With r2SCAN + T-matrix and Boltzmann transport, we obtain for a Br-for-N substitution (BrN) in hexagonal gallium(III) nitride (q = +2, n_def = 1 × 10²⁰ cm⁻³, no scattering by free carriers) (remark: this method missed its lab check on dopants that give free carriers; the defect's scattering is probably a little low) an average inverse phonon lifetime due to defects at 1 THz of 0.10 ns⁻¹, an average inverse phonon lifetime due to defects at 1.5 THz of 0.70 ns⁻¹, an average inverse phonon lifetime due to defects at 2 THz of 3.7 ns⁻¹, an average inverse phonon lifetime due to defects at 3 THz of 140 ns⁻¹, an average inverse phonon lifetime due to defects at 4 THz of 77 ns⁻¹ and an average inverse phonon lifetime due to defects at 6 THz of 90 ns⁻¹.
Calculations on interstitial Al in BN (space group F-43m) (charge +3, no free-carrier scattering, 1e20 defects/cm³) with PBEsol (partly with r2SCAN force constants) + T-matrix and Boltzmann transport (remark: the same calculation in r2SCAN missed its lab check on dopants that give free carriers; the defect's scattering is probably a little low) yield an average inverse phonon lifetime due to defects at 3 THz of 0.58 ns⁻¹, an average inverse phonon lifetime due to defects at 4 THz of 2.0 ns⁻¹, an average inverse phonon lifetime due to defects at 6 THz of 13 ns⁻¹, an average inverse phonon lifetime due to defects at 8 THz of 79 ns⁻¹, an average inverse phonon lifetime due to defects at 12 THz of 310 ns⁻¹ and an average inverse phonon lifetime due to defects at 16 THz of 300 ns⁻¹.
With HSE06 (partly with r2SCAN force constants) + T-matrix and Boltzmann transport, we obtain for a Si-for-O substitution (SiO) in sapphire (aluminum oxide) (1×10²⁰ cm⁻³ defects in the +4 charge state, Si displaced on relaxation into an interstitial–vacancy-like pair, without phonon–carrier scattering) (remark: the same calculation in r2SCAN missed its lab check on dopants that give free carriers; the defect's scattering is probably a little low) an average inverse phonon lifetime due to defects at 2 THz of 4.0 ns⁻¹, an average inverse phonon lifetime due to defects at 3 THz of 29 ns⁻¹, an average inverse phonon lifetime due to defects at 4 THz of 240 ns⁻¹, an average inverse phonon lifetime due to defects at 6 THz of 340 ns⁻¹, an average inverse phonon lifetime due to defects at 8 THz of 290 ns⁻¹ and an average inverse phonon lifetime due to defects at 12 THz of 290 ns⁻¹.
With PBEsol (partly with r2SCAN force constants) + T-matrix and Boltzmann transport, we obtain for a substitutional Cr dopant (CrGe) in diamond-cubic germanium (space group Fd-3m, cubic) (defect charge -1, spin moment 3 μ_B, concentration 1·10²⁰ cm⁻³, neglecting scattering by free electrons and holes) (remark: the same calculation in r2SCAN missed its lab check on dopants that give free carriers; leaves out scattering by the defect's spin or reorientation; from a small supercell, whose images affect the defect strongly; the host's gap nearly or wholly closes in this functional) an average inverse phonon lifetime due to defects at 0.5 THz of 1.5 ns⁻¹, an average inverse phonon lifetime due to defects at 1 THz of 330 ns⁻¹, an average inverse phonon lifetime due to defects at 1.5 THz of 53 ns⁻¹, an average inverse phonon lifetime due to defects at 2 THz of 88 ns⁻¹, an average inverse phonon lifetime due to defects at 3 THz of 69 ns⁻¹ and an average inverse phonon lifetime due to defects at 4 THz of 6.2 ns⁻¹.
Calculations on a Sb-for-Ga substitution (SbGa) in ZnInGaO₄ (indium gallium zinc oxide) (space group R3m, rhombohedral) (ordered model, q = +2, n_def = 1×10²⁰ cm⁻³, without phonon-carrier scattering) with HSE06 (partly with r2SCAN force constants) + T-matrix and Boltzmann transport (remark: the same calculation in r2SCAN missed its lab check on dopants that give free carriers; the defect's scattering is probably a little low; the real, disordered material conducts heat much less well) yield an average inverse phonon lifetime due to defects at 0.5 THz of 0.012 ns⁻¹, an average inverse phonon lifetime due to defects at 1 THz of 0.18 ns⁻¹, an average inverse phonon lifetime due to defects at 1.5 THz of 0.98 ns⁻¹, an average inverse phonon lifetime due to defects at 2 THz of 3.3 ns⁻¹, an average inverse phonon lifetime due to defects at 3 THz of 31 ns⁻¹ and an average inverse phonon lifetime due to defects at 4 THz of 48 ns⁻¹.
Calculations on interstitial H in beta-Ga2O3 (space group C2/m) (charge +1, no free-carrier scattering, 1e20 defects/cm³) with PBEsol (partly with r2SCAN force constants) + T-matrix and Boltzmann transport (remark: the same calculation in r2SCAN missed its lab check on dopants that give free carriers; the defect's scattering is probably a little low; the longest shear waves are probably too slow; rough, as an atom is too loosely held to be harmonic) yield an average inverse phonon lifetime due to defects at 1 THz of 0.15 ns⁻¹.
Calculations on interstitial F (Fᵢ) in 3C-silicon carbide (q = -1, n_def = 1 × 10²⁰ cm⁻³, no scattering by free carriers) with PBEsol (partly with r2SCAN force constants) + T-matrix and Boltzmann transport (remark: the same calculation in r2SCAN missed its lab check on dopants that give free carriers; the defect's scattering is probably a little low) yield an average inverse phonon lifetime due to defects at 2 THz of 0.16 ns⁻¹, an average inverse phonon lifetime due to defects at 3 THz of 0.89 ns⁻¹, an average inverse phonon lifetime due to defects at 4 THz of 3.1 ns⁻¹, an average inverse phonon lifetime due to defects at 6 THz of 19 ns⁻¹, an average inverse phonon lifetime due to defects at 8 THz of 76 ns⁻¹ and an average inverse phonon lifetime due to defects at 12 THz of 110 ns⁻¹.
Calculations on a substitutional O dopant (OC) in C (carbon) (space group Fd-3m, cubic) (q = -2, n_def = 1 × 10²⁰ cm⁻³, no scattering by free carriers) with r2SCAN + T-matrix and Boltzmann transport (remark: this method missed its lab check on dopants that give free carriers) yield an average inverse phonon lifetime due to defects at 4 THz of 0.50 ns⁻¹, an average inverse phonon lifetime due to defects at 6 THz of 3.5 ns⁻¹, an average inverse phonon lifetime due to defects at 8 THz of 87 ns⁻¹, an average inverse phonon lifetime due to defects at 12 THz of 180 ns⁻¹, an average inverse phonon lifetime due to defects at 16 THz of 150 ns⁻¹ and an average inverse phonon lifetime due to defects at 24 THz of 120 ns⁻¹.
With HSE06 (partly with r2SCAN force constants) + T-matrix and Boltzmann transport, we obtain for a W-for-B substitution (WB) in zinc blende boron phosphide (space group F-43m, cubic) (q = -1, n_def = 1 × 10²⁰ cm⁻³, no scattering by free carriers) (remark: the same calculation in r2SCAN missed its lab check on dopants that give free carriers; from a small supercell, whose images affect the defect strongly) an average inverse phonon lifetime due to defects at 1.5 THz of 1.8 ns⁻¹, an average inverse phonon lifetime due to defects at 2 THz of 9.4 ns⁻¹, an average inverse phonon lifetime due to defects at 3 THz of 820 ns⁻¹, an average inverse phonon lifetime due to defects at 4 THz of 140 ns⁻¹, an average inverse phonon lifetime due to defects at 6 THz of 88 ns⁻¹ and an average inverse phonon lifetime due to defects at 8 THz of 170 ns⁻¹.
Calculations on interstitial F (Fᵢ) in cubic indium(III) arsenide (space group F-43m, cubic) (q = -1, n_def = 1 × 10²⁰ cm⁻³, no scattering by free carriers) with PBEsol (partly with r2SCAN force constants) + T-matrix and Boltzmann transport (remark: the same calculation in r2SCAN missed its lab check on dopants that give free carriers; the defect's scattering is probably a little low; the host's gap nearly or wholly closes in this functional) yield an average inverse phonon lifetime due to defects at 0.5 THz of 0.096 ns⁻¹, an average inverse phonon lifetime due to defects at 1 THz of 4.2 ns⁻¹, an average inverse phonon lifetime due to defects at 1.5 THz of 41 ns⁻¹ and an average inverse phonon lifetime due to defects at 2 THz of 24 ns⁻¹.
Calculations on F on As's site in zinc-blende GaAs (space group F-43m) (neutral, F relaxed off the site, like an interstitial beside a vacancy, 1e20 defects/cm³) with PBEsol (partly with r2SCAN force constants) + T-matrix and Boltzmann transport (remark: the same calculation in r2SCAN missed its lab check) yield an average inverse phonon lifetime due to defects at 0.5 THz of 0.16 ns⁻¹, an average inverse phonon lifetime due to defects at 1 THz of 3.4 ns⁻¹, an average inverse phonon lifetime due to defects at 1.5 THz of 61 ns⁻¹, an average inverse phonon lifetime due to defects at 2 THz of 58 ns⁻¹, an average inverse phonon lifetime due to defects at 3 THz of 69 ns⁻¹ and an average inverse phonon lifetime due to defects at 4 THz of 170 ns⁻¹.
With r2SCAN + T-matrix and Boltzmann transport, we obtain for interstitial Fe (Feᵢ) in monoclinic hafnia (defect charge +3, spin moment 3 μ_B, concentration 1·10²⁰ cm⁻³, neglecting scattering by free electrons and holes) (remark: this method missed its lab check on dopants that give free carriers; the defect's scattering is probably a little low; leaves out scattering by the defect's spin or reorientation; the host's anharmonic force constants fit less well than usual) an average inverse phonon lifetime due to defects at 1.5 THz of 7.0 ns⁻¹, an average inverse phonon lifetime due to defects at 2 THz of 22 ns⁻¹, an average inverse phonon lifetime due to defects at 3 THz of 81 ns⁻¹, an average inverse phonon lifetime due to defects at 4 THz of 110 ns⁻¹, an average inverse phonon lifetime due to defects at 6 THz of 130 ns⁻¹ and an average inverse phonon lifetime due to defects at 8 THz of 120 ns⁻¹.
Calculations on C on O's site in wurtzite ZnO (space group P63mc) (neutral, 2 unpaired electrons, 1e20 defects/cm³) with PBEsol (partly with r2SCAN force constants) + T-matrix and Boltzmann transport (remark: the same calculation in r2SCAN missed its lab check; leaves out scattering by the defect's spin or reorientation; the change in the bonds probably reaches beyond the atoms calculated; from a small supercell, whose images affect the defect strongly; the longest shear waves are probably too slow) yield an average inverse phonon lifetime due to defects at 0.5 THz of 0.075 ns⁻¹ and an average inverse phonon lifetime due to defects at 1 THz of 0.92 ns⁻¹.
With r2SCAN + T-matrix and Boltzmann transport, we obtain for interstitial Al (Alᵢ) in cubic boron arsenide (q = +1, n_def = 1 × 10²⁰ cm⁻³, no scattering by free carriers) (remark: this method missed its lab check on dopants that give free carriers; rough, as its electronic state depends on the k-points) an average inverse phonon lifetime due to defects at 1.5 THz of 0.48 ns⁻¹, an average inverse phonon lifetime due to defects at 2 THz of 1.7 ns⁻¹, an average inverse phonon lifetime due to defects at 3 THz of 14 ns⁻¹, an average inverse phonon lifetime due to defects at 4 THz of 97 ns⁻¹, an average inverse phonon lifetime due to defects at 6 THz of 110 ns⁻¹ and an average inverse phonon lifetime due to defects at 8 THz of 87 ns⁻¹.
With r2SCAN + T-matrix and Boltzmann transport, we obtain for a Nb-for-Mg substitution (NbMg) in rock salt magnesia (neutral charge state, spin moment 3 μ_B, defect density 1×10²⁰ cm⁻³) (remark: this method missed its lab check; leaves out scattering by the defect's spin or reorientation) an average inverse phonon lifetime due to defects at 2 THz of 1.0 ns⁻¹, an average inverse phonon lifetime due to defects at 3 THz of 5.6 ns⁻¹, an average inverse phonon lifetime due to defects at 4 THz of 23 ns⁻¹, an average inverse phonon lifetime due to defects at 6 THz of 180 ns⁻¹, an average inverse phonon lifetime due to defects at 8 THz of 72 ns⁻¹ and an average inverse phonon lifetime due to defects at 12 THz of 130 ns⁻¹.
Calculations on interstitial Fe (Feᵢ) in c-silicon (defect charge +1, spin moment 3 μ_B, concentration 1·10²⁰ cm⁻³, neglecting scattering by free electrons and holes) with HSE06 (partly with r2SCAN force constants) + T-matrix and Boltzmann transport (remark: the same calculation in r2SCAN missed its lab check on dopants that give free carriers; leaves out scattering by the defect's spin or reorientation; rough, as its electronic state depends on the k-points) yield an average inverse phonon lifetime due to defects at 1 THz of 0.16 ns⁻¹, an average inverse phonon lifetime due to defects at 1.5 THz of 1.1 ns⁻¹, an average inverse phonon lifetime due to defects at 2 THz of 7.7 ns⁻¹, an average inverse phonon lifetime due to defects at 3 THz of 120 ns⁻¹, an average inverse phonon lifetime due to defects at 4 THz of 95 ns⁻¹ and an average inverse phonon lifetime due to defects at 6 THz of 110 ns⁻¹.
Calculations on a K-for-Al substitution (KAl) in w-aluminum nitride (q = -2, n_def = 1 × 10²⁰ cm⁻³, no scattering by free carriers) with r2SCAN + T-matrix and Boltzmann transport (remark: this method missed its lab check on dopants that give free carriers; the defect's scattering is probably a little low) yield an average inverse phonon lifetime due to defects at 2 THz of 2.1 ns⁻¹, an average inverse phonon lifetime due to defects at 3 THz of 31 ns⁻¹, an average inverse phonon lifetime due to defects at 4 THz of 410 ns⁻¹, an average inverse phonon lifetime due to defects at 6 THz of 130 ns⁻¹, an average inverse phonon lifetime due to defects at 8 THz of 120 ns⁻¹ and an average inverse phonon lifetime due to defects at 12 THz of 130 ns⁻¹.
Calculations on interstitial O (Oᵢ) in beta-silicon nitride (space group P6₃/m, hexagonal) (q = -2, n_def = 1 × 10²⁰ cm⁻³, no scattering by free carriers) with HSE06 (partly with r2SCAN force constants) + T-matrix and Boltzmann transport (remark: the same calculation in r2SCAN missed its lab check on dopants that give free carriers; the defect's scattering is probably a little low; this method makes the pure crystal's conductivity far too high) yield an average inverse phonon lifetime due to defects at 2 THz of 0.38 ns⁻¹, an average inverse phonon lifetime due to defects at 3 THz of 5.0 ns⁻¹, an average inverse phonon lifetime due to defects at 4 THz of 8.2 ns⁻¹, an average inverse phonon lifetime due to defects at 6 THz of 130 ns⁻¹, an average inverse phonon lifetime due to defects at 8 THz of 130 ns⁻¹ and an average inverse phonon lifetime due to defects at 12 THz of 130 ns⁻¹.
Calculations on oxygen vacancies in tetragonal rutile stannic oxide (q = +2, n_def = 1 × 10²⁰ cm⁻³, no scattering by free carriers) with HSE06 (partly with r2SCAN force constants) + T-matrix and Boltzmann transport (remark: the same calculation in r2SCAN missed its lab check on dopants that give free carriers; the defect's scattering is probably a little low; a lower structure may have been missed; this charge state may not be the stable one) yield an average inverse phonon lifetime due to defects at 1.5 THz of 2.2 ns⁻¹, an average inverse phonon lifetime due to defects at 2 THz of 8.7 ns⁻¹, an average inverse phonon lifetime due to defects at 3 THz of 51 ns⁻¹, an average inverse phonon lifetime due to defects at 4 THz of 55 ns⁻¹, an average inverse phonon lifetime due to defects at 6 THz of 77 ns⁻¹ and an average inverse phonon lifetime due to defects at 8 THz of 93 ns⁻¹.
With PBEsol (partly with r2SCAN force constants) + T-matrix and Boltzmann transport, we obtain for Zn on Al's site in AlSb (space group F-43m) (charge -1, no free-carrier scattering, 1e20 defects/cm³) (remark: the same calculation in r2SCAN missed its lab check on dopants that give free carriers; the defect's scattering is probably a little low) an average inverse phonon lifetime due to defects at 0.5 THz of 0.014 ns⁻¹, an average inverse phonon lifetime due to defects at 1 THz of 0.53 ns⁻¹, an average inverse phonon lifetime due to defects at 1.5 THz of 24 ns⁻¹, an average inverse phonon lifetime due to defects at 2 THz of 22 ns⁻¹ and an average inverse phonon lifetime due to defects at 3 THz of 6.0 ns⁻¹.
Calculations on interstitial H (Hᵢ) in w-indium(III) nitride (q = +1, n_def = 1 × 10²⁰ cm⁻³, no scattering by free carriers) with r2SCAN + T-matrix and Boltzmann transport (remark: this method missed its lab check on dopants that give free carriers; the defect's scattering is probably a little low; rough, as an atom is too loosely held to be harmonic) yield an average inverse phonon lifetime due to defects at 0.5 THz of 0.014 ns⁻¹, an average inverse phonon lifetime due to defects at 1 THz of 0.28 ns⁻¹, an average inverse phonon lifetime due to defects at 1.5 THz of 2.4 ns⁻¹, an average inverse phonon lifetime due to defects at 2 THz of 22 ns⁻¹, an average inverse phonon lifetime due to defects at 3 THz of 43 ns⁻¹ and an average inverse phonon lifetime due to defects at 4 THz of 31 ns⁻¹.